r2SCAN+rVV10 on rescaled rev-vdW-DF2 geometries predicts that Ir-substituted IrSi(011) (Si-terminated, one Si → Ir, site depth 2.7 Å) (unit cell with b < a < c) (remark: the same calculation in rev-vdW-DF2 missed its lab check on pure metals; a whole plane shifted sideways, so it may depend on the slab's size; reference state: a whole plane shifted sideways, so it may depend on the slab's size) has an energy change on moving the impurity to this site from an equivalent site 4.5 Å below the surface of 0.42 eV.
BEEF-vdW on rescaled rev-vdW-DF2 geometries predicts that substitutional Ir at the Si site 2.6 Å below the Si/Ti-terminated Ti5Si3(0001) surface (remark: the same calculation in rev-vdW-DF2 missed its lab check on pure metals; not fully relaxed; reference state: run without spin, though it may be magnetic) has an energy change on moving the impurity to this site from an equivalent site 5.1 Å below the surface of -0.37 eV.